r²SCAN+rVV10 gives K1 S4 Si1 Y1 (P2₁) a highest hole effective mass in any crystal direction of 9.27 m0, an energy separation to the next band at the valence band maximum of 0.19 eV, a minimum interband spacing to the next-higher band over near-edge electron states of 0.40 eV and a minimum splitting between the top two valence bands near the VBM of 0.02 eV.
r²SCAN+rVV10 gives Bi2 O1 S2 (P4/nmm) a highest hole effective mass in any crystal direction of 15.79 m0, an energy separation to the next band at the valence band maximum of 0.14 eV, a minimum interband spacing to the next-higher band over near-edge electron states of 0.00 eV, a minimum splitting between the top two valence bands near the VBM of 0.00 eV and a hole effective mass averaged in the layer plane of 0.14 m0.
r2SCAN predicts that O1 Pb1 (I4/mmm) has a highest hole effective mass in any crystal direction of 5.436 m0 and an energy separation to the next band at the valence band maximum of 1.40 eV.
r2SCAN predicts that KCuMnS2 (I-4m2) (remark: or more) has a highest hole effective mass in any crystal direction of 50 m0.
r2SCAN predicts that Ga2 In1 Lu1 O6 (P1̄) has a highest hole effective mass in any crystal direction of 14.91 m0, an energy separation to the next band at the valence band maximum of 0.11 eV, a minimum interband spacing to the next-higher band over near-edge electron states of 3.06 eV and a minimum splitting between the top two valence bands near the VBM of 0.04 eV.
r²SCAN+rVV10 predicts that As4 Fe1 Ga3 (P4̄m2) has a highest hole effective mass in any crystal direction of 1.17 m0, an energy separation to the next band at the valence band maximum of 0.48 eV, a minimum interband spacing to the next-higher band over near-edge electron states of 0.00 eV and a minimum splitting between the top two valence bands near the VBM of 0.29 eV.
r²SCAN+rVV10 predicts that Br2 Pb3 Se3 Sn1 (P3m1) has a highest hole effective mass in any crystal direction of 0.96 m0, an energy separation to the next band at the valence band maximum of 0.72 eV, a minimum interband spacing to the next-higher band over near-edge electron states of 0.65 eV, a minimum splitting between the top two valence bands near the VBM of 0.45 eV and a hole effective mass averaged in the layer plane of 0.25 m0.
r²SCAN+rVV10 gives TlSe-type TlInSe₂ a highest hole effective mass in any crystal direction of 1.64 m0, an energy separation to the next band at the valence band maximum of 0.98 eV, a max(⟨me*⟩, ⟨mh*⟩) of 0.48 m0 and a contrast between the preferred directions of electrons and holes of 5.1.
r²SCAN+rVV10 gives As1 Cd1 Na1 (P4/nmm) a highest hole effective mass in any crystal direction of 1.37 m0, an energy separation to the next band at the valence band maximum of 0.00 eV, a minimum interband spacing to the next-higher band over near-edge electron states of 1.20 eV, a minimum splitting between the top two valence bands near the VBM of 0.00 eV, a max(⟨me*⟩, ⟨mh*⟩) of 0.38 m0 and a contrast between the preferred directions of electrons and holes of 2.4.
r²SCAN+rVV10 predicts that Ag1 As1 Cl6 K2 (Fm3̄m) has a highest hole effective mass in any crystal direction of 0.38 m0, an energy separation to the next band at the valence band maximum of 1.12 eV, a minimum interband spacing to the next-higher band over near-edge electron states of 2.14 eV, a minimum splitting between the top two valence bands near the VBM of 1.02 eV, a heaviest directional mass among electrons and holes of 0.38 m0 and a larger of the electron and hole density-of-states effective masses of 1.00 m0.
r2SCAN predicts that Fe1 Li4 Sb2 (P4₂22) has a highest hole effective mass in any crystal direction of 1.07 m0, an energy separation to the next band at the valence band maximum of 0.50 eV, a minimum interband spacing to the next-higher band over near-edge electron states of 0.08 eV, a minimum splitting between the top two valence bands near the VBM of 0.39 eV, an energy separation between the CBM and the opposite-spin conduction band edge of 0.00 eV and a splitting between the spin-up and spin-down valence band maxima of 0.00 eV.
r²SCAN+rVV10 gives Cl1 Nb1 O2 (P2₁/m) a highest hole effective mass in any crystal direction of 5.40 m0, an energy separation to the next band at the valence band maximum of 0.00 eV, a minimum interband spacing to the next-higher band over near-edge electron states of 0.16 eV, a minimum splitting between the top two valence bands near the VBM of 0.00 eV and an avg. intralayer electron eff. mass of 0.55 m0.